r2SCAN ΔSCF gives an O atom (of a hydroxyl; neighbours Ga at 1.92 Å (which has 3 O), Ga at 1.96 Å (5 O); H at 0.978 Å; 0.98 Å from the defect) at interstitial H (charge -1; as a hydroxyl; nearest metals Ga at 2.5 Å, Ga at 2.5 Å, Ga at 2.8 Å, Ga at 2.9 Å and Ga at 3.1 Å) in amorphous Ga2O3 (remark: a learned potential made the glass; metals trap two of the electrons; without the cell's charged background, about 0.2 eV higher per unit of positive charge) a core-level O 1s binding-energy shift (relative to its element's mean in the defect-free film) of 0.34 eV.
ωB97M-V//ωB97X-D3(BJ) predicts that the gas-phase dissociation SeMe(OSiMe3)⁺ → Se(OSiMe3) + CH3⁺ (remark: not checked against measurements) has a dissociation energy at 0 K of 4.58 eV.
HSE06 predicts that Rh on Sc's site in cubic Sc2O3 (space group Ia-3) (on the 8a site with 6 O neighbours at a mean 2.12 Å) has a distance from the Rh atom to its nearest neighbour, O (charge -1) of 2.13 Å, a displacement of the Rh atom from the lattice site (charge -1) of 0.00 Å, a distance from the Rh atom to its nearest neighbour, O (charge -2) of 2.36 Å, a displacement of the Rh atom from the lattice site (charge -2) of 0.01 Å, a distance from the Rh atom to its nearest neighbour, O (charge -4) of 2.05 Å and a displacement of the Rh atom from the lattice site (charge -4) of 1.22 Å.
LDA gives zinc blende AlN with Be on 4.17% of the cation sites and Sn on 4.17% of the cation sites (stress-free, one quasi-random Al44Be2Sn2N48 cell) (remark: not checked against measurements) an energy relative to the wurtzite phase of 50.1 meV per formula unit.
r2SCAN+rVV10 predicts that the TiN/Al0.67Sc0.33N/TiN stack in short circuit ((0001)-oriented wurtzite film, Ti-terminated (111) electrodes) (8 cation planes thick, ordered alloy with zigzag chains of the rarer cation, rock-salt TiN strained to fit the film, abrupt single-domain model, with Pt in place of the metal of the electrode's first plane at its top interface, polarized toward the top interface, at the interface that the polarization points away from) (remark: not checked against measurements; the electrode is strained by up to 5.6%; an electrode reconstructed) has a distance from the film's outermost cations to the electrode's first plane of 2.46 Å, a buckling of the electrode's first plane of 0.09 Å, a Bader charge of the nearer half of the electrode of 7.16 e/nm², a mean Bader charge of the film's outermost N of -2.18 e and a greatest height of the film's N beyond its outermost cations of 0.86 Å.
rev-vdW-DF2 gives the band of the O-H stretch of hydrogen-bonded OH bonded to Si (one mode per cell) at the reacting site after the step O-Hf(C5H5)(OH)2* + H2O → O-Hf(OH)3* + CpH (earlier: HfCp(NMe2)3 binds at O-H and loses NMe2 as HNMe2, then H2O replaces the grafted group's NMe2 with OH, releasing HNMe2 (twice)) on hydroxylated α-cristobalite SiO2(101) (single silanols, 4.9 OH/nm²) (computational cell 1.6 nm² in area) (remark: not checked against measurements; the product may have lower forms) an infrared intensity (per cell, field normal to the surface) of 430 km/mol.
r2SCAN predicts that dissolved Os in HfN (space group Fm-3m, cubic) (rich limits from the elemental reference phases or the onset of spontaneous vacancy formation, neglecting secondary compound phases) (remark: this method missed its lab check) has an equilibrium activation energy of diffusion by Hf vacancies, from its most stable site (Hf-rich) of 3.49 eV, an equilibrium activation energy of diffusion by N vacancies, from its most stable site (Hf-rich) of 3.17 eV, an equilibrium activation energy of diffusion by Hf vacancies, from its most stable site (N-rich) of 2.60 eV and an equilibrium activation energy of diffusion by N vacancies, from its most stable site (N-rich) of 5.82 eV.
HSE06 ΔSCF on r2SCAN geometries predicts that a Ga atom (with a share of the trapped electrons; neighbours O at 1.86, 1.91 and 1.91 Å; nearest metal Zn at 2.57 Å; 1.55 Å from the defect) at an O vacancy (charge 0; the missing O was bonded to 1 Ga and 2 Zn; nearest metals Ga at 1.5 Å, Zn at 1.6 Å, Zn at 1.7 Å, Zn at 3.5 Å and Zn at 3.6 Å) in Ga-Zn-O in the amorphous phase (Ga:Zn at. ratio 1:1) (remark: not checked against measurements; a learned potential made the glass) has a core-level Ga 2p binding-energy shift (relative to its element's mean in the defect-free film) of -0.16 eV.
HSE06 on r2SCAN geometries gives an In atom (bonded to 5 O; 2.62 Å from the defect) at interstitial H (charge -1; as a hydroxyl; nearest metals In at 2.6 Å, Ga at 2.8 Å, In at 2.9 Å, Ga at 3.0 Å and In at 3.1 Å) in amorphous In-Ga-Zn oxide (In:Ga:Zn = 2:3:1) (remark: such values missed their lab check, which had only other elements; a learned potential made the glass; metals trap two of the electrons, and in HSE06 such forms are almost never as stable as charge +1; includes a lasting rearrangement of the glass) a quadrupole coupling C_Q of ¹¹⁵In of 171 MHz.
binary-encounter-Bethe (BEB) theory on G0W0 levels//ωB97X-D3(BJ) predicts that gaseous BrF3 (name: bromine trifluoride) (remark: not checked against measurements) has an electron-impact ionization rate coefficient (Maxwellian electrons, kT = 2 eV) of 3.4e-17 m³/s, an electron-impact ionization rate coefficient (Maxwellian electrons, kT = 3 eV) of 4.6e-16 m³/s, an electron-impact ionization rate coefficient (Maxwellian electrons, kT = 5 eV) of 4.5e-15 m³/s and an electron-impact ionization rate coefficient (Maxwellian electrons, kT = 10 eV) of 3.3e-14 m³/s.
HSE06 gives In on Ga's site next to Zn on Ga's site in wurtzite GaN (space group P63mc) (charge 0, spin 1/2, about Cs symmetry, nucleus: Ga with 4 N at 1.94 to 1.96 Å, 1.94 Å from the atom with the most spin) (remark: the isotropic part lacks core polarization) a principal ⁶⁹Ga hyperfine value (smallest in size) of -70.0 MHz, a principal ⁶⁹Ga hyperfine value (middle in size) of -71.4 MHz and a principal ⁶⁹Ga hyperfine value (largest in size) of -73.3 MHz.
PBE0-D3(BJ) on r2SCAN+rVV10 geometries predicts that the reaction W-O + HCl → W-Cl + H-O of one molecule with one W-O bond in a-WO3 (at a representative 1.69 Å bond between W and O, attacked W bonded to 5 O, the O that leaves bonded to 1 W) (remark: barely checked against measurements; a learned potential made the glass; its cells are open ones, with large voids; probably about 0.2 eV too low, to judge by coupled cluster on molecules; the search is unsure in glasses with a metal; the attacked bond doesn't fully break) has a transition-state energy (relative to the free gas and the empty glass) of 0.69 eV and an activation barrier (from the molecule's lowest state beside the bond) of 0.57 eV.
rev-vdW-DF2 predicts that CH3Br on a tetragonal MoSi2(110) surface terminated by both Mo and Si atoms (remark: this method missed its lab check on binding energies) has a harmonic free energy of adsorption at 10 Pa (200 °C) of 0.28 eV, a harmonic free energy of adsorption at 10 Pa (300 °C) of 0.50 eV and a harmonic free energy of adsorption at 10 Pa (400 °C) of 0.72 eV.
RPBE//r2SCAN+rVV10 gives the etch step Cl(g) → Cl (on its neighbour Si), with none of the surface's bonds parted (the first reaction of Cl• near the Si-Si back bond of (*Ge)(*GeCl)(*Si)SiCl) on Si0.5Ge0.5(100)-(2×1) slab with every dimer atom bonded to a single Cl (periodic surface cell, 1.22 nm² in area) (remark: r2SCAN+rVV10 missed its lab check on barriers; another bond may react more easily; its electronic state is in doubt; one random arrangement of the alloy; semilocal DFT tends to lower or remove radicals' barriers; the etchant has already bound at the start; the saddle covers only part of the step; the saddle may be that of another motion) a reverse barrier of 0.02 eV.
RPBE on rescaled r2SCAN geometries gives Ar trapped at a vacancy in Pt (space group Fm-3m, cubic) (argon with 12 Pt in its first coordination shell) (remark: not checked against measurements; run without spin, though r2SCAN would give the crystal moments; the small cell strains the interstitial, raising its energy) a binding energy of interstitial Ar to the vacancy (positive if they attract, without zero-point energy) of 4.84 eV and a binding energy of interstitial Ar to the vacancy (positive if they attract, with zero-point energy from r2SCAN) of 4.84 eV.
PBEsol gives the band of the N-H stretch of hydrogen-bonded NH bonded to two Si (one mode per cell) at the reacting site after the step N-H* + HfBr4 → N-HfBr3* + HBr on β-Si3N4(0001) with NH2 and NH coverages of 6.0 and 6.0 nm⁻² (computational cell 1.5 nm² in area) (remark: such values missed their lab check in r2SCAN+rVV10; the product may have lower forms) a harmonic wavenumber of 2803 cm-1.
HSE06 on r2SCAN+rVV10 geometries gives cubic zinc-blende ZnO with 16.7% of the cations substituted by Na and 16.7% by Ga (zero stress, one Zn32Na8Ga8O48 special quasirandom structure (SQS)) (remark: not checked against measurements) an energy relative to the wurtzite phase of 5.3 meV per formula unit.
rev-vdW-DF2 predicts that the reaction Mo(acac)3* → Mo(CH3C(O)CC(CH3)O)(acac)2* + H* on Mo(110) precovered with 1.1 acac per nm² (1.75 nm² cell, acac: acetylacetonate) (remark: the layer rearranges into a higher form than its reference, and a lower one may exist; the search may have missed a lower arrangement of the layer) has a C-H distance in the transition state (breaking bond) of 1.52 Å, a magnitude of the transition state's imaginary frequency (rigid slab) of 1037 cm-1, a net Bader charge on the adsorbate in the transition state of -2.91 e and a zero-point correction to the forward barrier of -0.12 eV.
HSE06 ΔSCF on r2SCAN+rVV10 geometries predicts that a Cl atom (bonded to Ta; Cl-Ta 2.29 Å; one of 2 alike) of intact adsorbed TaCl5 on fluorinated monoclinic HfO2(-111), with 18.3 F per nm² (coverage 0.76 per nm²) (remark: its lab check passed, but had no case like this; the surface is metastable, as it has a lower form; partly dissociated, with a bond stretched by over 18%; a bond of the surface opens) has a core-level Cl 2p3/2 binding energy (from the vacuum level of the adsorbate-free surface, calibrated to one measured line) of 205.94 eV.
r2SCAN+rVV10//rev-vdW-DF2 predicts that adsorbed SiF2I2 on Co/Si-terminated CoSi2(110) (remark: the same calculation in rev-vdW-DF2 missed its lab check) has an adsorption energy (negative if bound) of -0.89 eV and a formation energy (against HF(g), SiH4(g), HI(g) and H2(g)) of -4.88 eV.
optB88-vdW//rev-vdW-DF2 gives scission of W(CH3)6* into W(CH3)5* and CH3* on Si-terminated WSi2 (112) in its tetragonal form, precovered with 7.2 H atoms per nm² (slab area 1.24 × 10⁻¹⁴ cm² per cell) (remark: the same calculation in rev-vdW-DF2 missed its lab check on clean surfaces' barriers) an activation barrier from the adsorbed reactant of 0.83 eV and an energy of the transition state less that on the clean surface, both relative to the gas of 0.56 eV.
r2SCAN predicts that a surplus Mg atom in BPSG with three B and two P atoms per 14 Si atoms (in charge state 0, mean value across supercells) (remark: the glass is a bond-switching model) has a Bader charge of Mg (at the start of migration) of 1.78 e, a net spin moment (at the start of migration) of 0.0 μB, a distance from Mg to its nearest atom (at the start of migration) of 1.89 Å and a strain energy of the glass (at the start of migration) of 7.41 eV.
B3LYP-D4/C-PCM gives the Si-Si bond oxidation of SiF3-Si(SiH3)(GeH3)2 (SiGe cluster model) by peracetic acid in aqueous solution (with 3 extra water molecules treated explicitly, 1 mol L⁻¹ etchant, oxidation via a multistep mechanism) (remark: this method missed its lab check) a Gibbs energy rise at 25 °C (between the two points that set ωB97M-V's barrier) of 28.3 kJ/mol.
RPBE on rescaled r2SCAN geometries gives Ta2Si (space group I4/mcm, tetragonal) (remark: not checked against measurements) a bulk ballistic conductance per area at 300 K (along [110]) of 0.397 ×10¹⁵ S/m².
CCSD(T)//ωB97X-D3(BJ) gives the gas-phase dissociative electron attachment e⁻ + CoCp(PH3) → Co(PH3)⁻ (rearranged) + Cp (remark: not checked against measurements; some of this molecule's thresholds have a large triples correction) a thermochemical threshold energy at 0 K of 3.21 eV.
HSE06 on r2SCAN geometries predicts that a Zn atom (bonded to 4 O at 1.91 to 2.13 Å) in amorphous In-Ga-Zn oxide (In:Ga:Zn = 2:1:2) (defect-free, quenched sample 7) (remark: such values missed their lab check; a learned potential made the glass) has a quadrupole coupling C_Q of ⁶⁷Zn of 20.1 MHz.
LAK on r2SCAN geometries gives α-Ga2O3 (R-3c) with Sb on 6.25% of the Ga sites (2.6×10²¹ cm⁻³) (periodic array of neutral dopants, at the undoped r2SCAN lattice, no spin-orbit coupling) (remark: not checked against measurements) a calculated mean energy of the Sb s level in the gap (above the valence band edge) of 2.83 eV, a calculated bottom of the Sb s level in the gap (above the valence band edge) of 2.48 eV, a calculated top of the Sb s level in the gap (above the valence band edge) of 2.91 eV, a filling of the Sb s level in the gap of 100 % and a share on Sb of the Sb s level in the gap of 36 %.
r2SCAN predicts that an ordered alloy with Zr on 1 of 16 Cu sites in Cu (space group Fm-3m) (neutral Cu15Zr cell of symmetry Fmmm, in tension along [110], other stresses relaxed) has a true tensile stress (at 1% tensile strain) of 1.08 GPa, a true tensile stress (at 2.5% tensile strain) of 2.32 GPa, a true tensile stress (at 3.8% tensile strain) of 3.03 GPa, a true tensile stress (at 4.4% tensile strain) of 3.22 GPa, a true tensile stress (at 5% tensile strain) of 3.41 GPa and a true tensile stress (at 6.2% tensile strain) of 3.44 GPa.
transition-state theory on HSE06-D3(BJ)//r2SCAN+rVV10 predicts that the ligand transfer Cl* + Hacac → acac* + HCl, which hands acac to a top La atom (originally bonded to 8 Cl) on LaCl3(10-10) facet (periodic surface cell, 1.96 nm² in area) (remark: r2SCAN+rVV10 missed its lab check on barriers; a lower path may exist; the products lie above the transition state) has a log10 of the rate of crossing the barrier in s⁻¹ (from the gas at 1 Torr, per free site, 350 °C) of 4.3, a log10 of the rate constant of crossing the barrier in s⁻¹ (from the adsorbed state, 150 °C) of 4.3, a log10 of the rate constant of crossing the barrier in s⁻¹ (from the adsorbed state, 250 °C) of 6.1 and a log10 of the rate constant of crossing the barrier in s⁻¹ (from the adsorbed state, 350 °C) of 7.2.
optB88-vdW//rev-vdW-DF2 gives dissociation of adsorbed CH3CHCHC(CH3)O into CH3CCHC(CH3)O* and H* on Al-terminated NiAl(100) (remark: not checked against measurements) a reaction energy (each species adsorbed separately) of -0.04 eV.
HSE06 predicts that Y_{Ge} in diamond-cubic Ge (at the measured lattice, charge 0, spin 1/2, about C3v symmetry, nucleus: Ge with 4 Ge at 2.46 to 2.52 Å, 2.52 Å from the atom with the most spin, mean of 3 alike) (remark: this charge is never the stable one; probably depends on the cell's size; sensitive to the k-mesh) has a net spin on the atom (in its Voronoi cell) of 0.034 electrons, a net s spin on the atom (in its PAW sphere) of 0.003 electrons, a net p spin on the atom (in its PAW sphere) of 0.014 electrons and a net d spin on the atom (in its PAW sphere) of 0.001 electrons.
ωB97M-V//ωB97X-D3(BJ) predicts that the gas-phase protolysis V(N(CH3)2)4 + CH3OH → V(N(CH3)2)3(CH3O) + HN(CH3)2 (remark: this method missed its lab check on transition metals' reaction enthalpies) has a reaction enthalpy at 298 K of -39.1 kJ/mol, a Gibbs energy of reaction at 100 °C and 1 bar of -49.9 kJ/mol, a Gibbs energy of reaction at 200 °C and 1 bar of -52.4 kJ/mol, a Gibbs energy of reaction at 300 °C and 1 bar of -54.9 kJ/mol and a Gibbs energy of reaction at 400 °C and 1 bar of -57.2 kJ/mol.